DFT results

According to the study of a defect (r2SCAN, against HSE06's band edges, with one trapped carrier's self-interaction removed), interstitial H in InI (space group Cmcm) has a defect's formation energy in mid-gap, under the growth that favours it of 1.65 eV.